With HSE, we obtain for Mn on Si's site in diamond cubic Si [Fd-3m] (charge -1, spin 2, about Cs symmetry, nucleus: Si with 3 Si at 2.33 Å and 1 Mn at 2.43 Å, 2.43 Å from the atom with the most spin) (remark: may be spin-contaminated; the isotropic part lacks core polarization) an isotropic hyperfine constant a(²⁹Si) of 17.3 MHz and a ²⁹Si dipolar hyperfine coupling T (A∥ = a_iso + 2T) of -0.34 MHz.

With RPBE on rescaled r2SCAN geometries, we obtain for a neutral Ta vacancy defect (VTa) in hexagonal TaB₂ [P6/mmm] (Ta chemical potential set to that of the pure element) (remark: not checked against measurements; the real crystal is probably full of vacancies, unlike this ideal one) an energy of formation of 0.10 eV.

With GGA-PBEsol, we obtain for Al on Pt's site in a stack of monoclinic HfO2(010) between Pt(111) electrodes (in the electrode's outer plane at interface 1, at a site bonded to 1 O + 9 Pt, 9.4×10¹³ per cm²) (remark: one site in one model; only its sign was checked against measurements) a shift in electron barrier height (positive if the EWF increases) of -0.02 eV.

With r2SCAN+rVV10, we obtain for an N atom (in C8H25HfN4; bonded to H, 2 C and Hf; donating an H bond to O) of reacted Hf(NMe2)4 (turned into C8H25HfN4 (with H from the slab, on O)) on OH- and NH-covered beta-phase Si₃N₄(0001) (6.0 and 6.0 per nm², respectively) (adsorbate coverage of 0.67 per nm²) (remark: the surface is metastable, as it has a lower form; other products may be lower) a d(N–H) of 1.02 Å, a d(N–C) of 1.48 Å, a d(N–Hf) of 2.32 Å, a donated H-bond length (H···O) of 2.17 Å and a height along the surface normal, measured from the adsorbate-free slab's topmost heavy atom of 2.1 Å.

With DLPNO-CCSD(T)/CBS//B3LYP-D4 plus ωB97M-V/SMD solvation, we obtain for the aqueous reaction HCl + Al(OH)2(OAl(OH)2(H2O))(H2O) → AlCl(OH)2(H2O) + Al(OH)3(H2O) (undissociated molecules at 1 mol/L in pure water, no explicit solvent) (remark: checked against only a few measurements) a ΔG_rxn at 25 °C of -3.4 kJ mol⁻¹.

Calculations on an Al substitutional on Zn (AlZn) in wurtzite ZnO [P6₃mc] (μi = μi(pure element) for every species) with r2SCAN with HSE06 band edges (remark: not checked against measurements) yield a formation energy for EF in the middle of the band gap of -4.60 eV and a thermodynamically stable charge state at EF = E_VBM + Eg/2 of 1 e.

Calculations on the fourth intermediate in the aqueous cleavage of the Si-O bond of Si(OSiH3)2(NH2)-OSiH3 (a cluster model of silicon oxynitride) by H3PO4 (3 further explicit waters, etchant at 1 mol/L, associative path; at this point: adduct) with B3LYP-D4/C-PCM yield an interatomic distance r(Si-O) for the bond to the departing group of 1.923 Å.

Calculations on the cleavage of the W–O bond by aqueous F⁻ in the WO₂(OH)-OWO₂OH cluster model of WO₃ (3 additional explicit waters, etchant concentration 1 mol/L, via initial coordination of the entering group to the metal) with r2SCAN-D4/SMD//B3LYP-D4 (remark: this method missed its lab check; the metal has fewer neighbors than in many solids, so may react far more easily than its film; the metal may hold too few waters; ωB97M-V's barriers on metals are below measured ones; forms with a further bridge, which can be much lower, were left out) yield an effective activation Gibbs energy at 25 °C (maximum rise above the lowest preceding minimum, reactants included) of 37.0 kJ mol⁻¹ and a log10 of the per-bond transition state theory rate in s⁻¹ at 25 °C in 1 M etchant of 6.3.

Calculations on CH₃CNHCH on the (0001) surface of ruthenium with rev-vdW-DF2 yield a q_ads (Bader) of -0.31 e, an adsorbate-induced work function change, one adsorbate per 1.02 nm² of -1.06 eV and a harmonic ν_max of the adsorbate of 3318 cm⁻¹.

With HSE06 (relaxed in HSE06), we obtain for O_i defect in amorphous In-Ga-Zn oxide, cation ratio In:Ga:Zn = 3:1:1 (peroxide when q = 0, with d(O–In) = 2.11, 2.11 Å for one O, d(O–Zn) = 2.06 Å and d(O–In) = 2.15 Å for the other) (remark: a learned potential made the glass; not checked against measurements, and a related check on crystals missed; one site in one model; a lower form of another sort isn't counted) an effective two-electron correlation energy (U_eff) of -1.22 eV.

Calculations on gaseous Se(SH)⁻ (singlet, anion of: (sulfanyl)selenium) with ωB97X-D3(BJ) yield a Se–S distance of 2.234 Å.

Calculations on the reaction O-H* + RuCpEt(CO)2 → O-Ru(C5H5)(CO)2* + C2H6 (first ligand exchange) on α-cristobalite SiO₂(101) surface with a single-silanol density of 4.9 nm⁻² (lateral cell area of 1.63 nm²) with transition-state theory on r2SCAN+rVV10 (remark: this method missed its lab check on barriers) yield a log k (base 10, s⁻¹) referenced to the adsorbed state, T = 100 °C of -3.2, a log k (base 10, s⁻¹) referenced to the adsorbed state, T = 200 °C of 0.2, a log k (base 10, s⁻¹) referenced to the adsorbed state, T = 300 °C of 2.4 and a log k (base 10, s⁻¹) referenced to the adsorbed state, T = 400 °C of 3.9.